DFT results

- monoclinic ordered MoS1.5Te0.5 in P2_1/m: PET-MAD-S 1.6+D3(BJ) (machine-learned potential) V/N 20.0 Å³/atom
- rock-salt CsF in Fm-3m, (110) surface, 8.5 Å film: RPBE E_vac − E_VBM 5.02 eV